{"formula": "monoclinic TaRu6Al5 intermetallic", "sg": "C2/m", "case": "Ni substitutional on Ru (Ni_Ru) (next to 7 Al, 6 Ru and 1 Ta), on 1 of 18 sublattice sites", "xc": "r2SCAN", "unit-cell parameter a [Å]": 4.262, "lattice constant b [Å]": 12.72, "length of lattice vector c [Å]": 6.029, "doped-site bond distance d_avg, averaged over the 14 nearest neighbours [Å]": 2.769, "change in cell volume per atom [%]": -0.496}
{"formula": "hexagonal Fe5Si3 (iron silicide)", "sg": "P63/mcm", "case": "Li substitutional on Fe (Li_Fe) (8-fold site), Li doping level: 5%", "xc": "PBEsol+DMFT", "largest lasting magnetic moment of any d shell in the paramagnetic regime [μ_B]": 0.837, "largest equal-time local magnetic moment of any d shell [μ_B]": 1.896}
{"formula": "Ir4Co intermetallic", "case": "(0001) thin film, film thickness ~11 Å, {111}-oriented with respect to the parent cubic axes", "xc": "LDA+SOC", "net spin moment [μB per atom]": 0.30}
{"formula": "rhombohedral Cd3 Hg2 Se1 Te4(11-20) slab", "sg": "R3m", "case": "film 9.1 angstroms in thickness", "xc": "rVV10", "EA [eV]": 4.35}
{"formula": "Rh5Zn", "case": "(101) film, about 10 Å thick ({331} on the underlying cubic axes), with Ir for the outermost Rh", "xc": "LDA", "density of states N(E) averaged over approximately EF ± 0.2 eV [states/eV per atom]": 1.297}
{"formula": "GaSiO3", "sg": "P-31m", "case": "(11-20) surface, 9.4 Å film", "xc": "HSEsol", "ionisation energy [eV]": 8.23}
{"formula": "tetragonal C4 Hf1 N1 Y4", "sg": "I4/m", "xc": "PBEsol", "theoretical energy band gap [eV]": 0.00}
{"formula": "RaPtBr5Cl", "sg": "Cm", "xc": "PET-MAD-S 1.6 (machine-learned potential)", "highest zone-center phonon frequency of the computed cell [cm^-1]": 271.0, "RaPtCl6–RaPtBr6 mixing energy (R-3m endmembers as reference) [meV atom⁻¹]": 3.284}
{"formula": "L12 YbPd3", "xc": "r2SCAN", "theoretical energy band gap [eV]": 0.00}
{"formula": "orthorhombic VBiO3 (vanadium bismuth oxide)", "sg": "Pnma", "case": "(100) facet, film 8.4 angstroms in thickness", "xc": "HSE12", "net spin moment [μB per atom]": 0.40}
{"formula": "monoclinic F4 H1 Na5", "sg": "C2/m", "xc": "r2SCAN", "cell volume per atom [A^3/atom]": 12.2}
{"formula": "double perovskite Cs2NaSbCl6", "xc": "HSE06", "theoretical max. energy gap near EF [eV]": 3.891, "theoretical energy gap between occupied and unoccupied states [eV]": 3.891}
{"formula": "hexagonal Sc2PdGa3 intermetallic", "sg": "P63/mmc", "xc": "SOGGA", "remark": "doubtful: it includes the strain energy of another functional's geometry", "ΔHf [eV per atom]": -0.76}
{"formula": "monoclinic C4 Hf8 N3", "sg": "C2/m", "case": "Nb substitutional on Hf (Nb_Hf) (next to 4 C and 1 N), on 1 of 16 sublattice sites", "xc": "HSE06", "density of states N(E) averaged over approximately EF ± 0.4 eV [states/eV per atom]": 0.189}
{"formula": "orthorhombic Ba2Pt5Ga4 intermetallic", "sg": "Fmmm", "case": "neutral Pt vacancy (V_Pt) (site 1 of 3), vs. pure elements, 33 atoms/cell", "xc": "r2SCAN+SOC", "remark": "doubtful: it includes the strain energy of another functional's geometry", "formation enthalpy [eV]": 1.96}
{"formula": "monoclinic Sr3Ag8In3 intermetallic", "sg": "C2/m", "case": "neutral In vacancy (V_In) (next to 6 Ag and 2 In), supercell size: 28 atoms", "xc": "HSE06", "density of states N(E) averaged over approximately EF ± 0.4 eV [states/eV per atom]": 0.384}